When HgAlInS2Te2 in C2 is calculated with DFT-PBEsol (remark: doubtful), the CBM effective mass is 0.14 m0.
We ran r²SCAN+rVV10 on Mg₂AgAlTe₄ in I4̄2m (-1.5% biaxial strain in the (100) plane) and found that its CBM effective mass is 0.18 m0.
When Cs₂TaOI₅ in I4mm is calculated with DFT (LDA), the CBM effective mass is 0.57 m0.
When In₂ZrCl₆ in R3̄ (on the lattice of In2ZrBr6) is calculated with DFT (LDA) (remark: doubtful: the result may have an error that comes from the set-up or the analysis), the CBM effective mass is 2.25 m0.
We ran DFT-PBEsol on K2BaMnV2O8 in P-3m1 (-2% biaxial strain in the (11-20) plane) (remark: doubtful: the result may have an error that comes from the set-up or the analysis) and found that its CBM effective mass is 1.55 m0.
When Be₂Zn₃S₅ in R3m (at 10 GPa) is calculated with hybrid DFT (HSE06), the CBM effective mass is 0.39 m0.
We ran DFT (LDA) on Rb₂SeI₆ in Fm3̄m and found that its CBM effective mass is 0.25 m0.
When Be₄Mg₂SeTe₅ in Cm (at 3 GPa) is calculated with BEEF-vdW (remark: doubtful), the CBM effective mass is 0.39 m0.